Relaxed structures from a DFT study of Al(N(CH3)2)2 adsorbed on Al-terminated NiAl(100)

They can include metastable forms and reference structures, such as a clean host or a free molecule. Learned potentials proposed many of the starting structures, and made any amorphous part.

A slab (Al49C4H12N2Ni36), relaxed in rev-vdW-DF2 with the first 48 atoms held:
103
Lattice="10.3862 0 0 -3.9947 9.5872 0 0 0 27.5" pbc="T T F"
Al 1.997 0.4 6
Al 5.992 1.198 6
Al -0.399 1.997 6
Al 3.595 2.796 6
Al 7.59 3.595 6
Al 1.198 4.394 6
Al 5.193 5.193 6
Al -1.198 5.992 6
Al 2.796 6.791 6
Al 6.791 7.59 6
Al 0.399 8.389 6
Al 4.394 9.188 6
Ni 0 0 7.44
Ni 3.995 0.799 7.44
Ni 7.989 1.598 7.44
Ni 1.598 2.397 7.44
Ni 5.593 3.196 7.44
Ni -0.799 3.995 7.44
Ni 3.196 4.794 7.44
Ni 7.19 5.593 7.44
Ni 0.799 6.392 7.44
Ni 4.794 7.19 7.44
Ni -1.598 7.989 7.44
Ni 2.397 8.788 7.44
Al 1.997 0.4 8.881
Al 5.992 1.198 8.881
Al -0.399 1.997 8.881
Al 3.595 2.796 8.881
Al 7.59 3.595 8.881
Al 1.198 4.394 8.881
Al 5.193 5.193 8.881
Al -1.198 5.992 8.881
Al 2.796 6.791 8.881
Al 6.791 7.59 8.881
Al 0.399 8.389 8.881
Al 4.394 9.188 8.881
Ni 0 0 10.321
Ni 3.995 0.799 10.321
Ni 7.989 1.598 10.321
Ni 1.598 2.397 10.321
Ni 5.593 3.196 10.321
Ni -0.799 3.995 10.321
Ni 3.196 4.794 10.321
Ni 7.19 5.593 10.321
Ni 0.799 6.392 10.321
Ni 4.794 7.19 10.321
Ni -1.598 7.989 10.321
Ni 2.397 8.788 10.321
Al 5.989 1.167 11.745
Al -0.396 2.028 11.744
Al 7.601 3.608 11.745
Al 4.383 9.175 11.745
Al 2.009 0.386 11.756
Al 3.584 2.809 11.755
Al 1.191 4.435 11.836
Al 5.186 5.193 11.761
Al -1.161 6.002 11.809
Al 2.759 6.781 11.809
Al 6.799 7.59 11.761
Al 0.407 8.348 11.837
Ni -0.008 0.041 13.143
Ni 7.989 1.598 13.141
Ni 5.601 3.154 13.143
Ni 3.99 0.815 13.201
Ni 1.602 2.381 13.201
Ni 7.189 5.596 13.217
Ni 4.796 7.187 13.217
Ni -0.823 4.024 13.285
Ni 3.204 4.824 13.296
Ni -1.605 7.958 13.298
Ni 2.42 8.758 13.287
Ni 0.799 6.394 13.586
Al 1.966 0.408 14.591
Al 6.011 1.208 14.593
Al -0.418 1.988 14.592
Al 3.626 2.788 14.591
Al 7.547 3.527 14.568
Al 5.259 5.137 14.584
Al 6.726 7.645 14.584
Al 4.437 9.255 14.568
Al 1.225 4.249 14.727
Al -1.394 5.949 14.747
Al 2.993 6.83 14.747
Al 0.372 8.539 14.732
Al 0.798 6.398 16.181
N -1.006 6.024 16.802
N 2.605 6.752 16.802
H -0.699 3.93 17.047
H 2.321 8.849 17.05
H 3.123 4.701 17.051
H -1.546 8.069 17.054
C -1.236 4.755 17.534
C 3.301 5.67 17.537
C -1.714 7.098 17.539
C 2.849 8.018 17.536
H 8.073 4.514 17.56
H 4.389 5.859 17.565
H -2.8 6.896 17.566
H 3.929 8.247 17.562
H -0.876 4.848 18.575
H 2.932 5.62 18.577
H -1.345 7.151 18.579
H 2.489 7.928 18.576

A slab (Al49C4H12N2Ni36), relaxed in rev-vdW-DF2 with the first 48 atoms held:
103
Lattice="10.3862 0 0 -3.9947 9.5872 0 0 0 27.5" pbc="T T F"
Al 1.997 0.4 6
Al 5.992 1.198 6
Al -0.399 1.997 6
Al 3.595 2.796 6
Al 7.59 3.595 6
Al 1.198 4.394 6
Al 5.193 5.193 6
Al -1.198 5.992 6
Al 2.796 6.791 6
Al 6.791 7.59 6
Al 0.399 8.389 6
Al 4.394 9.188 6
Ni 0 0 7.44
Ni 3.995 0.799 7.44
Ni 7.989 1.598 7.44
Ni 1.598 2.397 7.44
Ni 5.593 3.196 7.44
Ni -0.799 3.995 7.44
Ni 3.196 4.794 7.44
Ni 7.19 5.593 7.44
Ni 0.799 6.392 7.44
Ni 4.794 7.19 7.44
Ni -1.598 7.989 7.44
Ni 2.397 8.788 7.44
Al 1.997 0.4 8.881
Al 5.992 1.198 8.881
Al -0.399 1.997 8.881
Al 3.595 2.796 8.881
Al 7.59 3.595 8.881
Al 1.198 4.394 8.881
Al 5.193 5.193 8.881
Al -1.198 5.992 8.881
Al 2.796 6.791 8.881
Al 6.791 7.59 8.881
Al 0.399 8.389 8.881
Al 4.394 9.188 8.881
Ni 0 0 10.321
Ni 3.995 0.799 10.321
Ni 7.989 1.598 10.321
Ni 1.598 2.397 10.321
Ni 5.593 3.196 10.321
Ni -0.799 3.995 10.321
Ni 3.196 4.794 10.321
Ni 7.19 5.593 10.321
Ni 0.799 6.392 10.321
Ni 4.794 7.19 10.321
Ni -1.598 7.989 10.321
Ni 2.397 8.788 10.321
Al -0.392 2.008 11.748
Al 2.011 0.402 11.753
Al 6 1.174 11.782
Al 3.601 2.805 11.754
Al 7.612 3.599 11.772
Al 1.182 4.411 11.781
Al 5.203 5.201 11.783
Al -1.199 5.989 11.793
Al 2.78 6.824 11.773
Al 6.769 7.565 11.768
Al 0.399 8.387 11.791
Al 4.382 9.162 11.767
Ni 3.182 4.856 13.127
Ni 8.045 1.582 13.178
Ni 1.613 2.407 13.162
Ni 5.597 3.188 13.182
Ni -1.661 8.014 13.206
Ni -3.985 9.584 13.169
Ni 3.998 0.843 13.281
Ni -0.767 3.987 13.305
Ni 7.171 5.548 13.304
Ni 0.836 6.371 13.335
Ni 4.741 7.14 13.325
Ni 2.385 8.765 13.349
Al 1.969 0.432 14.608
Al 6.032 1.227 14.628
Al -0.361 1.968 14.616
Al 3.585 2.844 14.6
Al 7.6 3.531 14.622
Al -1.208 6.013 14.607
Al 6.766 7.589 14.593
Al 0.32 8.41 14.589
Al 4.438 9.216 14.572
Al 1.248 4.312 14.719
Al 5.191 5.099 14.724
Al 2.781 6.807 14.763
Al 3.278 4.593 16.613
N 2.841 6.538 16.738
H 0.747 6.221 17.01
H 4.878 7.12 16.994
C 1.578 6.763 17.484
C 3.903 7.261 17.481
H 1.328 7.839 17.511
H 3.68 8.343 17.524
H 5.533 3.776 18.203
N 3.426 3.839 18.258
H 1.345 3.573 18.485
H 1.688 6.406 18.523
H 3.966 6.874 18.513
C 4.694 3.427 18.827
H 4.773 2.322 18.907
C 2.29 3.316 18.991
H 2.33 2.21 19.078
H 4.84 3.837 19.848
H 2.242 3.72 20.023

A slab (Al49C4H12N2Ni36), relaxed in rev-vdW-DF2 with the first 48 atoms held:
103
Lattice="10.3862 0 0 -3.9947 9.5872 0 0 0 27.5" pbc="T T F"
Al 1.997 0.4 6
Al 5.992 1.198 6
Al -0.399 1.997 6
Al 3.595 2.796 6
Al 7.59 3.595 6
Al 1.198 4.394 6
Al 5.193 5.193 6
Al -1.198 5.992 6
Al 2.796 6.791 6
Al 6.791 7.59 6
Al 0.399 8.389 6
Al 4.394 9.188 6
Ni 0 0 7.44
Ni 3.995 0.799 7.44
Ni 7.989 1.598 7.44
Ni 1.598 2.397 7.44
Ni 5.593 3.196 7.44
Ni -0.799 3.995 7.44
Ni 3.196 4.794 7.44
Ni 7.19 5.593 7.44
Ni 0.799 6.392 7.44
Ni 4.794 7.19 7.44
Ni -1.598 7.989 7.44
Ni 2.397 8.788 7.44
Al 1.997 0.4 8.881
Al 5.992 1.198 8.881
Al -0.399 1.997 8.881
Al 3.595 2.796 8.881
Al 7.59 3.595 8.881
Al 1.198 4.394 8.881
Al 5.193 5.193 8.881
Al -1.198 5.992 8.881
Al 2.796 6.791 8.881
Al 6.791 7.59 8.881
Al 0.399 8.389 8.881
Al 4.394 9.188 8.881
Ni 0 0 10.321
Ni 3.995 0.799 10.321
Ni 7.989 1.598 10.321
Ni 1.598 2.397 10.321
Ni 5.593 3.196 10.321
Ni -0.799 3.995 10.321
Ni 3.196 4.794 10.321
Ni 7.19 5.593 10.321
Ni 0.799 6.392 10.321
Ni 4.794 7.19 10.321
Ni -1.598 7.989 10.321
Ni 2.397 8.788 10.321
Al 4.401 9.198 11.748
Al 1.995 0.397 11.793
Al 5.989 1.212 11.753
Al -0.378 1.988 11.781
Al 3.594 2.795 11.791
Al 7.596 3.604 11.754
Al 1.234 4.392 11.773
Al 5.168 5.191 11.781
Al -1.195 6.004 11.783
Al 2.777 6.77 11.767
Al 6.786 7.612 11.772
Al 0.385 8.359 11.768
Ni -0.736 4.005 13.127
Ni 4.043 0.75 13.207
Ni 7.994 1.616 13.162
Ni 7.18 5.593 13.182
Ni 4.758 7.235 13.177
Ni 2.39 8.796 13.169
Ni 10.367 0.025 13.306
Ni 1.564 2.424 13.335
Ni 5.632 3.217 13.281
Ni 3.179 4.774 13.347
Ni 0.772 6.325 13.324
Ni -1.631 7.953 13.305
Al 2.021 0.399 14.607
Al 6.034 1.185 14.608
Al 3.645 2.732 14.589
Al 7.638 3.605 14.6
Al 5.203 5.242 14.628
Al 2.806 6.842 14.572
Al 6.728 7.573 14.623
Al 0.408 8.365 14.594
Al 4.351 9.211 14.615
Al -0.493 2.008 14.721
Al -1.284 5.949 14.724
Al 1.221 4.388 14.762
Al -1.009 3.967 16.612
N 0.95 4.341 16.735
H 1.48 2.29 17.004
H 0.686 6.443 16.994
C 1.647 3.265 17.483
H 2.734 3.46 17.523
C 1.198 5.6 17.48
H 2.28 5.82 17.524
N 8.63 3.805 18.26
H 7.963 5.804 18.321
H 8.98 1.728 18.373
H 1.263 3.221 18.518
H 0.817 5.505 18.512
C 8.474 2.531 18.933
C 7.887 4.871 18.902
H 7.405 2.245 19.032
H 6.809 4.624 18.999
H 8.264 5.079 19.925
H 8.9 2.55 19.957
